Crystal & Symmetry & System & Method & Remark & Result \\
\hline
CaAl2Ga4 & I4/mmm & - & HSE06 & - & DOS near E_F (about ±0.2 eV) 0.359 states/eV per atom \\
CaAuSi & P4/nmm & - & PBEsol & - & elastic stiffness constant C33 104.1 GPa; elastic stiffness constant C44 36.36 GPa; isotropically averaged Drude plasma energy 3.848 eV; free-carrier plasma energy in the ab plane 4.223 eV; bare c-axis plasma frequency ω_p,c 2.959 eV; mean ρ_0 × λ over crystal directions 16.32 10⁻¹⁶ Ω m² \\
ordered Mg0.75Zn0.25Se & Amm2 & - & PBEsol & - & m_e* 0.18 mₑ \\
HfMoCN & P31m & - & r2SCAN+SOC & doubtful: it includes the strain energy of another functional's geometry & E_f -0.66 eV/atom \\
HfZrSnTe6 & P3m1 & - & r2SCAN+rVV10 & - & E_f -0.72 eV/atom \\
SnSi4C5 & P3m1 & - & PET-MAD-S 1.6 (machine-learned potential) & - & bulk elastic modulus 195 GPa \\
Sr2PtAl & R3m & [11-20] axis strained uniaxially by +1% & BEEF-vdW & - & DOS near E_F (about ±0.2 eV) 0.852 states/eV per atom; ⟨v_F⟩ 4.073 10⁵ m/s; strain energy E_s 0.341 meV per atom; uniaxial stress (+ tensile, − compressive) 0.267 GPa \\
ordered In0.4Al0.2Ga0.4P0.8As0.2 & Cm & - & PET-OMat-S+D3(BJ) (machine-learned potential) & - & bulk elastic modulus 72 GPa \\
In3GaSbAs3 & Amm2 & +3.6% biaxial strain in the (100) plane, other dimensions held & r²SCAN & - & lowest Γ-point phonon frequency excluding acoustic modes (imaginary reported as negative) 47.39 cm⁻¹ \\
Ba2ScO3 & Immm & uniaxial strain ∥ [001]: +1.5%, transverse dimensions constant & r2SCAN+SOC & - & theoretical band gap 0.00 eV \\
CsCdCuSe2 & Cmme & - & PET-OMat-S (machine-learned potential) & without LO-TO splitting & highest phonon wavenumber at q = 0 (without LO–TO splitting) 297 cm⁻¹ \\
Hf4InPtN2 & P-6m2 & - & r2SCAN+SOC & - & DOS near E_F (about ±0.2 eV) 0.463 states/eV per atom \\